Computed values

crystal, space group, system, functional, remark, formation enthalpy [eV]
rock-salt NaCl, Fm-3m, "neutral Cl vacancy, 54-atom cell, Cl-rich", PBEsol+D3(BJ), -, 5.4
ordered Sb2Se0.5Te2.5, "P-1, triclinic", "neutral Te vacancy (site 2 of 3), 30-atom simulation cell, with respect to the elemental phases", PET-OMat-S+D3(BJ) (machine-learned potential), -, 1.4
ordered Hf0.6Zr0.4N, "R-3m, rhombohedral", "neutral Hf vacancy (site 1 of 2), 40-atom simulation cell, with respect to the elemental phases", MACE-MPA-0 (machine-learned potential), -, 3.0
Rh3Hf, "Pm-3m, cubic", "neutral Hf vacancy, 32-atom cell, Rh-rich growth conditions", PET-MAD-S 1.6 (machine-learned potential), -, 2.8
ordered Ge1.5Si1.5N4, "Pm, monoclinic", "neutral Ge vacancy (site 1 of 3), 28-atom simulation cell, with respect to the elemental phases", PBE, doubtful: it includes the strain energy of another functional's geometry, 7.9
ordered TiGa0.5Al0.5, "Cmmm, orthorhombic", "neutral Ga vacancy, 32-atom simulation cell, with respect to the elemental phases", PBE, -, 2.6
GaIn5As5Sb, "P3m1, trigonal", "neutral In vacancy (site 1 of 5), 48-atom simulation cell, with respect to the elemental phases", PBE+D3(BJ), doubtful: it includes the strain energy of another functional's geometry, 2.2
BeCd4Zn3Te8, Pm, "neutral Cd vacancy (site 4 of 4), 32-atom cell, from the pure elements", PBE, doubtful: it includes the strain energy of another functional's geometry, 1.0
S-phase Al2CuMg, -, "neutral Mg vacancy, 32-atom simulation cell, with respect to the elemental phases", PBEsol, -, 1.5
Al8Cu2PtRu, "C222, orthorhombic", "neutral Pt on the Cu site (next to 8 Al and 2 Ru), 36-atom simulation cell, with respect to the elemental phases", rSCAN, doubtful: it includes the strain energy of another functional's geometry, -1.3
Ti3CN2, "P-3m1, trigonal", "neutral N interstitial, 24-atom simulation cell, with respect to the elemental phases", PBE, -, 3.8
β-Si3N4, P63/m, "neutral Si vacancy, 28-atom cell, N-rich", PBE, -, 8.7